Within r2SCAN on r2SCAN+rVV10 geometries, a C atom (in C6H18N3Zr; bonded to 2 H, N and C; one of 2 alike) of the adsorbed product of the step O-Zr(NEtMe)3* + NH3 → O-Zr(NH2)(NEtMe)2* + HNEtMe (earlier: Zr(NEtMe)4 binds at O-H and loses NEtMe as HNEtMe) on (101) surface of α-cristobalite SiO$_{2}$ with a single-silanol density of 4.9 nm⁻² (areal coverage of 0.61 per square nanometer) (remark: the product may have lower forms) is found to have a C Bader charge (ground state) of 0.46 e, a Bader charge of C with the core hole (hole charge included) of -0.73 e, a Bader electron gain ΔN of the adsorbate in response to core ionization (overestimates the transferred charge) of 0.07 and a range (max − min) of C 1s shifts over like atoms in the initial-state approximation of 0.07 eV.